Simulation summary

formula  system  theory  remark  thermochemical threshold Eth(0 K) [eV]
the gas-phase dissociative ionization e⁻ + MeSH → CH3 + SH⁺ + 2 e⁻  parent molecule: methanethiol  ωB97M-V//ωB97X-D3(BJ)  not checked against measurements  13.55
H⁺ fragment ion production via e⁻ + Ti(O)H2 → Ti(O)H + H⁺ + 2e⁻ in the gas phase  -  CCSD(T)//ωB97X-D3(BJ)  not checked against measurements; some of this molecule's thresholds have a large triples correction  16.43
electron-attachment-induced C2H4 loss from gas-phase Ni(C2H4)(CO) giving Ni(CO)⁻  -  r²SCAN-D4//ωB97X-D3(BJ)  not checked against measurements  1.15
gas-phase reaction e + Mo(NH2)2 → NH2⁺ + Mo(NH2) + 2e  -  PBE0-D3(BJ)//ωB97X-D3(BJ)  not checked against measurements; a structure keeps a stray imaginary mode  14.63
gas-phase DI channel e⁻ + GeF3Br → 2e⁻ + GeF2Br⁺ + F  -  PBE0-D3(BJ)//ωB97X-D3(BJ)  not checked against measurements  14.20
dissociative attachment of a free electron to RhH(CO)3 (gas phase, products Rh(CO)3⁻ and H)  -  CCSD(T)//ωB97X-D3(BJ)  not checked against measurements  0.69
gas-phase dissociative electron attachment e⁻ + ZnEt(SH) → ZnEt⁻ + SH  -  CCSD(T)//ωB97X-D3(BJ)  not checked against measurements  2.90
gas-phase dissociative electron attachment e⁻ + Cu(acac)(CO) → Cu(acac)⁻ + CO  acac: acetylacetonato  B2GP-PLYP-D3(BJ)//ωB97X-D3(BJ)  not checked against measurements  1.46
gas-phase dissociative ionization e⁻ + SiF2(NEtMe) → SiF2 + NEtMe⁺ (rearranged) + 2 e⁻  -  PBE0-D3(BJ)//ωB97X-D3(BJ)  not checked against measurements  7.37
the gas-phase dissociative ionization e⁻ + TaCl5(NCMe) → TaCl4(NCMe) + Cl⁺ + 2 e⁻  NCMe: acetonitrile  PBE0-D3(BJ)//ωB97X-D3(BJ)  not checked against measurements  16.54
dissociative attachment of a free electron to MoOCl(OH) (gas phase, products MoO(OH)⁻ and Cl)  -  PBE0-D3(BJ)//ωB97X-D3(BJ)  not checked against measurements  3.47
the gas-phase dissociative ionization e⁻ + AlH(OH2) → AlH⁺ + H2O + 2 e⁻  -  B2GP-PLYP-D3(BJ)//ωB97X-D3(BJ)  not checked against measurements; a structure keeps a stray imaginary mode  8.46
gas-phase electron-impact dissociative ionization e + BF(NH2) → BF⁺ + NH2 + 2e  -  PBE0-D3(BJ)//ωB97X-D3(BJ)  not checked against measurements  14.47
gas-phase dissociative electron attachment e⁻ + YCl2(NEtMe) → YCl2 + NEtMe⁻  -  r²SCAN-D4//ωB97X-D3(BJ)  not checked against measurements  3.10
the gas-phase dissociative electron attachment e⁻ + SiH3(SMe) → SiH3 + SMe⁻  -  ωB97M-V//ωB97X-D3(BJ)  not checked against measurements  1.81
gas-phase dissociative electron attachment e⁻ + AsMe2(iPr) → AsMe(iPr) + CH3⁻  -  CCSD(T)//ωB97X-D3(BJ)  not checked against measurements  2.73
gas-phase dissociative electron attachment e⁻ + SiH2(OMe) → SiH(OMe)⁻ + H  -  PBE0-D3(BJ)//ωB97X-D3(BJ)  not checked against measurements  1.87
gas-phase DI channel e⁻ + GeHF → 2e⁻ + GeH⁺ + F  -  ωB97M-V//ωB97X-D3(BJ)  not checked against measurements  12.96
the gas-phase dissociative ionization e⁻ + CH2BrI → CH2I⁺ + Br + 2 e⁻  -  B2GP-PLYP-D3(BJ)//ωB97X-D3(BJ)  this method's mean absolute error is over its lab check's limit  10.99
gas-phase ion-pair formation e⁻ + NEtMe2 → (CH3)2NCHCH3⁺ + H⁻ + e⁻  parent molecule: ethyldimethylamine  B2GP-PLYP-D3(BJ)//ωB97X-D3(BJ)  not checked against measurements  8.33
dissociative electron attachment to gas-phase PH yielding H⁻ and P  -  PBE0-D3(BJ)//ωB97X-D3(BJ)  not checked against measurements  2.47
production of SiH3⁻ plus Sb(SiH3) by dissociative attachment of a free electron to vapor-phase Sb(SiH3)2  -  B2GP-PLYP-D3(BJ)//ωB97X-D3(BJ)  not checked against measurements  1.12
gas-phase ion-pair formation e⁻ + BMe2(SMe) → BMe(SMe)⁺ + CH3⁻ + e⁻  -  CCSD(T)//ωB97X-D3(BJ)  not checked against measurements  10.64
gas-phase dissociative electron attachment e⁻ + InCl2(NMe3) → InCl(NMe3) + Cl⁻  -  B2GP-PLYP-D3(BJ)//ωB97X-D3(BJ)  not checked against measurements  -1.20
the gas-phase dissociative electron attachment e⁻ + HfF2(NMe2)2 → HfF2(NMe2)⁻ + NMe2  -  ωB97M-V//ωB97X-D3(BJ)  not checked against measurements  3.31
the gas-phase dissociative electron attachment e⁻ + AsF3 → AsF2 + F⁻  -  PBE0-D3(BJ)//ωB97X-D3(BJ)  not checked against measurements  1.61
gas-phase ion-pair formation e⁻ + AlH3(NCMe) → AlH2(NCMe)⁺ + H⁻ + e⁻  NCMe: acetonitrile  r²SCAN-D4//ωB97X-D3(BJ)  not checked against measurements  8.14
the gas-phase dissociative ionization e⁻ + B(NMe2)2 → B(NMe2) + NMe2⁺ + 2 e⁻  -  r²SCAN-D4//ωB97X-D3(BJ)  not checked against measurements; a ground state's spin is unsure; the ion is taken intact, though it has a lower isomer  12.04
dissociative electron capture by gaseous HfI4 to give HfI3 + I⁻  -  PBE0-D3(BJ)//ωB97X-D3(BJ)  not checked against measurements  0.76
gas-phase dissociative electron attachment e⁻ + IrCp(NCMe) → Ir(NCMe)⁻ (as loosely held pieces) + Cp  NCMe: acetonitrile  B2GP-PLYP-D3(BJ)//ωB97X-D3(BJ)  not checked against measurements  2.91
the gas-phase dissociative electron attachment e⁻ + GeF2Br2 → GeFBr2 + F⁻  -  PBE0-D3(BJ)//ωB97X-D3(BJ)  not checked against measurements  1.65
gas-phase DI channel e⁻ + SbOCl2 → 2e⁻ + SbCl2⁺ + O  -  B2GP-PLYP-D3(BJ)//ωB97X-D3(BJ)  not checked against measurements  11.13